DFT results

K4Y3BiO8 (R-3m, no. 166) by DFT-HSE06 → calculated band gap with spin-orbit coupling 3.54 eV
TaAuAl2 (P4/mmm, no. 123) by DFT-r2SCAN → states at Fermi level with spin-orbit coupling 0.34 per eV per atom
SmScSe3 (Cmcm) by DFT-r2SCAN (remark: 4f levels left out) → energy above hull 0.0 meV/atom, density 5.93 g/cm³
NaTlAl2Cl8 (R-3, no. 148) by r2SCAN+rVV10 → elastic constant (C15) 0.7 GPa